DFT results

[r2SCAN] YScO3 [R-3], at 300 K: frequency ω at which the normalized cumulative κ_L of 100 nm grains reaches 50% = 94 cm⁻¹, frequency ω at which the normalized cumulative κ_L of 100 nm grains reaches 90% = 271 cm⁻¹